Simulation summary

tetragonal Th$_2$N$_2$Te (103)/cubic BaSnO$_3$ (110) stack / r²SCAN+rVV10 / work of separation: 1.69 J/m² / minimum distance across the interface d$_{min}$: 2.13 angstrom / interface dipole potential step ΔV: -0.354 eV
P63/mmc Pt2Si3(10-10) on Fm-3m Cu(100), fit 3 / r²SCAN+rVV10 / work of separation: 2.66 J/m² / minimum distance across the interface d$_{min}$: 2.24 angstrom / interfacial contact potential: 0.386 eV